Calculated properties

HSE06-D3(BJ)//r2SCAN+rVV10 predicts that the etch step (*Si)3Si(OCH3) + HF(g) → (*Si)2SiF(OCH3) + *SiH (HF breaking the Si-Si back bond) on Si(111), with one H on each top Si atom (1.15 nm² cell) (remark: not checked against measurements) has an initial-state adsorption energy Ead (negative for binding) of -0.42 eV and a reaction energy from separated reactants to product of -0.35 eV. rev-vdW-DF2//r2SCAN+rVV10 predicts that the reaction O-Zr(C5H5)(NMe2)(OH)* + H2O → O-Zr(C5H5)(OH)2* + HNMe2 (co-reactant's ligand exchange; following O-H* + ZrCp(NMe2)3 → O-Zr(C5H5)(NMe2)2* + HNMe2 and then O-Zr(C5H5)(NMe2)2* + H2O → O-Zr(C5H5)(NMe2)(OH)* + HNMe2; the grafted Zr is bonded to one O of the surface) on (101) surface of α-cristobalite SiO2 with 4.9 Q³ silanols per nm² (in-plane supercell area of 1.63 nm²) (remark: not checked against measurements) has a reactant Ead (negative for exothermic adsorption) of -0.70 eV, an energy of reaction ΔEr (reactants and products both separated) of -0.50 eV, a ΔE (separated reactants → adsorbed products, before desorption) of -1.22 eV and a desorption energy of the gas-phase product of 0.72 eV.